First-principles data

compound  system  functional  remark  result
V_O in an a-Al₂O₃ stack with Mo(110) electrodes on both sides and 6.2 excess O/nm²  N = 8.9×10¹³ cm⁻², a-Al₂O₃ site coordinated to 3 Al, 7.5 Å from the electrode's outermost plane at interface 2  r2SCAN  one site in one model  formal charge state of the defect at the electrode's E_F 2 e; number of electrons the electrode gains from the defect, from Bader analysis 0.95; shortest Al–Al interatomic distance across the vacancy 3.14 angstrom
V_O in an a-SiO₂ stack with Mo(110) electrodes on both sides and 1.8 excess O/nm²  N = 8.9×10¹³ cm⁻², a-SiO₂ site coordinated to 2 Si, 9.2 Å from the electrode's outermost plane at interface 1  HSE06  one site in one model  formal charge state of the defect at the electrode's E_F 0.00 e; number of electrons the electrode gains from the defect, from Bader analysis 0.01; shortest Si–Si interatomic distance across the vacancy 2.69 angstrom
interstitial O in a stack of amorphous SiO2 between W(110) electrodes with 1.8 more O per nm²  8.6 Å from the electrode's outer plane at interface 2, in the amorphous SiO2, 8.8×10¹³ per cm²  r2SCAN  one site in one model  formal charge state of the defect at the electrode's E_F -1 e; number of electrons the electrode gains from the defect, from Bader analysis -0.38; Bader charge of the O atom -1.61 e; d(O–Si), shortest bond of the O atom 1.58 angstrom
interstitial H in a stack of amorphous HfO₂ sandwiched between TiN(001) electrodes  8.6 Å from the electrode's outer plane at interface 1, in the amorphous HfO₂, 8.6×10¹³ per cm²  LAK  one site in one model  formal charge state of the defect at the electrode's E_F -1 e; number of electrons the electrode gains from the defect, from Bader analysis -0.46; Bader charge of the H atom -0.52 e
Al on Hf's site in a stack of amorphous HfO2 between Ti3AlC(001) electrodes  9.1 Å from the electrode's outer plane at interface 2, in the amorphous HfO2, at a site bonded to 7 O, 7.2×10¹³ per cm²  LAK  one site in one model  formal charge state of the defect at the electrode's E_F -1 e; number of electrons the electrode gains from the defect, from Bader analysis -0.15; Bader charge of the Al atom 2.60 e
La on Hf's site in a stack of monoclinic HfO2(010) between Mo(110) electrodes  10.4 Å from the electrode's outer plane at interface 1, in the monoclinic HfO2, at a site bonded to 7 O, 9.4×10¹³ per cm²  LAK  one site in one model  formal charge state of the defect at the electrode's E_F -1 e; number of electrons the electrode gains from the defect, from Bader analysis -0.27; Bader charge of the La atom 2.17 e
oxygen vacancy in TiN(001)/monoclinic ZrO₂(010)/TiN(001) capacitor stack with 5.5 nm⁻² of additional oxygen  4-fold Zr-coordinated site in m-ZrO₂, 9.7 Å from the electrode's outermost plane at interface 1, 9.2×10¹³ cm⁻²  r2SCAN  one site in one model  formal charge state of the defect at the electrode's E_F 1 e; number of electrons the electrode gains from the defect, from Bader analysis 0.36; shortest Zr–Zr interatomic distance across the vacancy 3.59 angstrom